First-principles data

With r2SCAN+U, we obtain for Ni2Fe3AlO8 [Imma] an enthalpy of formation of -1.87 eV atom⁻¹.

Calculations on MnCoSi4 [P4/mmm] with DFT (r2SCAN) yield an enthalpy of formation of -0.25 eV atom⁻¹.

Calculations on Li4Mn(O2)3 [R3c] with hybrid DFT (HSE06) yield an enthalpy of formation of -1.26 eV atom⁻¹.

Experimentally, NiS2 (Pa-3) has a formation enthalpy of -34 kcal/mol (298 K). Calculations on NiS2 [P21/c] with r2SCAN+rVV10 yield an enthalpy of formation of -0.35 eV atom⁻¹.

Calculations on GaTaO2 [Cmcm] with DFT (r2SCAN) yield an enthalpy of formation of -2.03 eV atom⁻¹.

Calculations on ZnGaPO [P63mc] with r2SCAN+rVV10 yield an enthalpy of formation of -0.91 eV atom⁻¹.

With r2SCAN+rVV10, we obtain for BeGeW2Te6 [P-1] an enthalpy of formation of -0.14 eV atom⁻¹.

Calculations on Cu4VO4 [P-1] with r2SCAN+U yield an enthalpy of formation of -1.13 eV atom⁻¹.

Calculations on ScIrSbTe5 [C2/m] with r2SCAN+rVV10 yield an enthalpy of formation of -0.56 eV atom⁻¹.

Calculations on PuNi3-type ThFe3 [R-3m] with DFT (r2SCAN) yield an enthalpy of formation of 0.05 eV atom⁻¹.

With DFT-PBEsol, we obtain for VCu [Pbcm] an enthalpy of formation of 0.02 eV atom⁻¹.

In experiments on CdTe (zincblende, F-43m), the formation enthalpy is -100 kJ/mol, or -0.518 eV/atom. With HSE06+D3, we obtain for CdTe [Pnnm] an enthalpy of formation of -0.43 eV atom⁻¹.